Q: What does r2SCAN+rVV10 give for Sn3O4F4 (space group C2/c)?
A: The net magnetic moment is 0.00 μB/atom.